rhombohedral quicksilver(10-11) slab (R-3m) / r²SCAN / work function φ 4.1 eV [experimental value: Hg (solid, R-3m): work function = 4.49 eV]
rhombohedral CaZnTeS (R3m) / r²SCAN+rVV10 / bulk modulus 45 GPa
tetragonal MgFe3Cr8O16 (P-4m2) / HSE06 / computed VBM–CBM gap 2.8 eV
trigonal Ga3SiCN3 (P3m1) / r²SCAN / volume 11 Å^3/atom
LiNbO3-type zinc tin trioxide (R3c), Mg interstitial defect (Mg_i) / a hydrogen-like model (on r²SCAN's band mass) (remark: a hydrogen-like estimate) / donor energy level below the bottom of the conduction band 0.01 eV / energy separation between the deepest defect level and the nearest band edge 0.05 eV
orthorhombic ordered Ga0.5Al0.5N (Pna21) / HSE06 / computed direct band gap 4.44 eV
rhombohedral RbScO2(10-14) slab (R-3m) / r²SCAN+rVV10 / surface energy per unit area 0.6 J/m^2
orthorhombic La3Au4Al4 (Immm) / r²SCAN / ρ 9.09 g/cm^3 / decomposition energy (negative if stable) 26 meV per atom / cohesion energy 4.42 eV atom⁻¹ / density of states at the Fermi level 0.66 per eV per atom